Task: estimate the r2SCAN molecular dynamics result for a recoiling C atom in SiC in P63mc (4H polytype, on one of the polytype's inequivalent sites, bonded to 4 Si, 192-atom cell at 0 K, kicked about 3° off the line of one of its bonds, away from that neighbour, 68° from pointing at a bonded neighbour, 112° from the c axis, on a line that passes 1.6 Å from the Si atom 3.2 Å ahead) (remark: not checked against measurements).
Answer: E_stored (relaxed defects, E_PKA = 22.6 eV) 11.87 eV and E_stored (relaxed defects, E_PKA = 24.8 eV) 11.69 eV

Task: estimate the r2SCAN + Landauer transport result for O_i at the asymmetric Σ27 GB of fcc Ir, (1 -4 1)/(-11 -4 5), θ = 35.4° (MLIP stability rank 88/123 (rank 1 most stable), solute coverage 1.06 atoms/nm²) (remark: this method missed its lab check on pure metals' clean boundaries).
Answer: segregation-induced change in GB specific resistance 0.042 fΩ m², area-specific resistance 0.664 fΩ m², mean electron reflection probability for incidence from the (1 -4 1) grain 57.9 %, mean electron reflection probability for incidence from the (-11 -4 5) grain 57.0 % and ballistic Landauer conductance per unit area 0.8658 ×10¹⁵ S/m²

Q: What does hybrid DFT (HSE06) give for an O atom (bonded to 4 Hf at 2.18 to 2.23 Å; 3.1 Å from the defect's centre; 2.6 Å into the monoclinic HfO2 from the interface) at an O vacancy (charge 0; 0.8 Å into the monoclinic HfO2 from the interface) in a stack of (001)-oriented monoclinic HfO2 on amorphous SiO2 (remark: one small model of the interface)?
A: The oxygen partial atomic charge (IAO scheme, ground state) is -0.81 e.

Task: estimate the r2SCAN+rVV10 result for the reaction Si-CH3 + CH3OH → Si-OCH3 + CH4 of one molecule with one Si-CH3 bond in hydrogenated amorphous silicon carbide (SiC:H) with 42% H (modelled as Si40C44H60) (at one 1.89 Å bond picked for a low product, with the attacked Si bonded to 4 C, and the leaving C to 3 H and 1 Si at angles of 104°, 109° and 122° to the bond, in the product) (remark: the glass is a bond-switching model).
Answer: distance of the molecule's oxygen atom from the attacked silicon atom 1.66 angstrom

Task: estimate the LDA on r2SCAN+rVV10 geometries result for a free-standing 6-cation-layer film of hexagonal P-3m1 La2O3 with (0001) faces (hkl for a, b, c = 3.9, 3.9, 6.1 Å, (2×2) lateral supercell, no adsorbates, 1 Al_La in each 53 Å² surface cell, dopants mid-film) (remark: not checked against measurements).
Answer: solution energy (taking up corundum and giving off hexagonal La2O3) 1.631 eV per Al and magnitude of the dopant-induced change in the vacuum potential step across the slab 0.50 eV

Task: estimate the HSE06 on r2SCAN geometries result for an O atom (bonded to 1 In, 1 Ga and 1 Zn; 2.57 Å from the defect) at an O vacancy holding two H (charge 0; as two H on metals; the missing O was bonded to 3 In and 1 Ga; nearest metals Ga at 1.9 Å, In at 2.3 Å, In at 2.4 Å, In at 2.8 Å and Zn at 3.3 Å) in InGaZnO4 in a low-density amorphous state at 5.53 g/cm³ (remark: such values missed their lab check; a learned potential made the glass; includes a lasting rearrangement of the glass).
Answer: C_Q(¹⁷O) 5.08 MHz

Q: What does BEEF-vdW on rev-vdW-DF2 geometries give for an ordered monolayer of the alkyne C12H5F17 (R-C≡CH → RCC* + ½ H2, R = 1H,1H,2H,2H-perfluorodecyl) on clean Ru(0001) single-crystal surface (Γ = 2.65 molecules nm⁻², 1/cell) (remark: this kind of calculation missed its lab check; such changes were mostly too negative)?
A: The coating-induced work function change is 0.55 eV.

Q: What does HISS give for C_Si near the interface of SiO2 with the polar (0001) and (000-1) faces of 4H-SiC (1.3 Å deep in a-SiO2 on Si-face 4H-SiC (0001), interface 1, 4 O neighbours) (remark: one site in one model; shallow levels aren't counted)?
A: The charge state stable throughout the bandgap of 4H-SiC is 0.00 e.

Task: estimate the HISS result for P_Al in w-AlN (total magnetic moment 1 μB for q = -1 and 0 μB for q = -2) (remark: one charge is never the lowest (negative U)).
Answer: generalised configuration coordinate offset ΔQ between the -1 and -2 charge states 1.50 amu^½ Å and largest atomic displacement between the -1 and -2 charge states 0.21 angstrom

Q: What does DFT (r2SCAN) give for a Zn atom (bonded to 4 O; 3.63 Å from the defect) at an O vacancy holding one H (charge -1; as H on metal; the missing O was bonded to 2 In, 1 Ga and 1 Zn; nearest metals Zn at 2.0 Å, Ga at 2.1 Å, In at 2.3 Å, In at 2.5 Å and In at 3.2 Å) in amorphous In-Ga-Zn oxide (In:Ga:Zn = 3:1:1) (remark: not checked against measurements; a learned potential made the glass; it may ionize in a larger cell; metals trap two of the electrons, and in HSE06 such forms are almost never as stable as charge +1; without the cell's charged background, about 0.2 eV higher per unit of positive charge; with the core hole its sign may differ)?
A: The initial-state chemical shift of the Zn 1s binding energy from its mean in the defect-free film is -0.40 eV and the defect-induced initial-state shift in the Zn 1s binding energy of the same atom is 0.10 eV.

Task: estimate the DFT (PBEsol) result for the band of the N-C stretch of CH2 bonded to C and N (mixed with the C-C stretch of CH3 bonded to C; the lower in wavenumber of 2 such; one mode per cell) at the reacting site after the step Si-H* + Hf(NEtMe)4 → Si-Hf(NEtMe)3* + HNEtMe on Si0.5Ge0.5(100)-(2×1), with one H on each dimer atom (1.2 nm² cell) (remark: one random arrangement of the alloy; the product may have lower forms).
Answer: harmonic frequency 871 cm^-1

Q: What does LAK give for Si-for-Ti substitution in a monoclinic HfO2(010) stack with TiN(001) electrodes on both sides and 7.5 extra O per nm² (interface 1, electrode-side interfacial plane, coordination 5 N + 1 O, 9.4×10^13 cm^-2) (remark: one site in one model)?
A: The QTAIM atomic charge of Si is 3.20 e.

Q: What does r2SCAN+rVV10 give for the ligand transfer F* + SiCl(CH3)3 → Cl* + SiF(CH3)3, which hands Cl to a top Zr atom (originally bonded to 5 F and 3 O) on F-terminated m-ZrO2(-111) (18.0 F nm⁻²) (surface unit cell of 1.33 nm²) (remark: this method missed its lab check on barriers; a lower path may exist; other bonds change too; the product has a lower form; the starting site has a lower form; the surface is metastable, as it has a lower form)?
A: The effective barrier including desorption, defined as the largest rise from any state to a later state is 1.41 eV.

Task: estimate the r2SCAN ΔSCF result for N on O's site next to Sr on Hf's site in monoclinic HfO2 in P21/c (charge +3, on the O site with 3 Hf at 2.04 to 2.14 Å, atom: O with 1 N at 1.27 Å, 2 Hf at 2.24 to 2.63 Å and 1 Sr at 2.40 Å, 1.3 Å from the defect) (remark: such values missed their lab check).
Answer: initial-state contribution to the O 1s core-level shift relative to the same site in the perfect crystal 4.74 eV

Task: estimate the PBE0-D3(BJ) on r2SCAN+rVV10 geometries result for the reaction Zr-O + H2 → Zr-H + H-O of one molecule with one Zr-O bond in Zr2Al2O7 (amorphous) (at one 2 Å bond picked for a low product, with the attacked Zr bonded to 6 O, and the leaving O to 3 Zr at angles of 103° and 126° to the bond) (remark: barely checked against measurements; a learned potential made the glass; other bonds change too; probably about 0.2 eV too low, to judge by coupled cluster on molecules; the search is unsure in glasses with a metal; includes the molecule's move from another atom, where it may react more easily; the attacked bond doesn't fully break).
Answer: activation energy relative to the molecule's lowest-energy state next to the bond 0.63 eV

Q: What does DFT (r2SCAN) give for an In atom (bonded to 5 O; to 6 O without the defect; 2.39 Å from the defect) at an O vacancy holding one H (charge +1; as H on metal; the missing O was bonded to 2 In and 2 Zn; nearest metals Zn at 2.0 Å, In at 2.2 Å, Zn at 2.3 Å, In at 2.4 Å and In at 2.8 Å) in a-In-Zn-O (cation ratio In:Zn = 1:5) (remark: such values missed their lab check, which had only other elements; a learned potential made the glass)?
A: The indium-115 quadrupolar coupling C_Q is 159 MHz and the electric field gradient asymmetry parameter is 0.76.